Formula	Case	Method	Remark	Change in the vacuum level from the unmodified surface, with potentials aligned deep in the slab [eV]
HCl/anatase-TiO2(001) (coverage 10.9 nm⁻², clean starting surface)	A = 1.28 nm² per surface cell	HSE06//r²SCAN+rVV10	a rebuilt layer, which a real surface needn't reach; the starting surface has a lower form	1.34
initially bare α-Al2O3(1-102), after adsorbing 6.6 HF per nm²	1.22 nm² cell	r²SCAN+rVV10	-	2.04
diamond(111), with one H on each top C atom, after adsorbing 2.3 O per nm²	A = 0.88 nm² per surface cell	r²SCAN+rVV10	this method missed its lab check on level shifts	0.27
NH2/NH-bearing a-Si3N4 + 5.2 HF(ads)/nm² in a rearranged geometry	A = 1.16 nm² per surface cell	RPBE//r²SCAN+rVV10	a rebuilt layer, which a real surface needn't reach; one patch of a glass that a learned potential made; the starting surface has a lower form	0.41